Computed values

Crystal & Case & Method & Remark & log10 of the uptake selectivity for Cu(111) over SiOCH (ratio of rates) at 150 °C & log10 of the uptake selectivity for Cu(111) over SiOCH (ratio of rates) at 250 °C & log10 of the uptake selectivity for Cu(111) over SiOCH (ratio of rates) at 350 °C \\
\hline
bare Cu(111) versus methylated amorphous SiO2 (a model of SiOCH), with 2.8 Si-CH3 and 1.4 OH per nm² & initial uptake of bis(cyclopentadienyl)cobalt with no inhibitor, precursor at 10 Pa & transition-state theory on optB88-vdW//r²SCAN+rVV10 (no better than guessing on published processes) & r2SCAN+rVV10 missed its lab check on sticking probabilities; first steps on ideal surfaces, not a film's selectivity; one patch of a glass that a learned potential made; the slab may have a lower form; this approach missed its lab check on selectivity; uptake on Cu(111) may be too high & 6.9 & 4.5 & 3.0 \\